First-principles data

At the r²SCAN level, BaSn<sub>2</sub>F<sub>6</sub> [C2/c, #15] shows an average electron effective mass of 2.10 m0.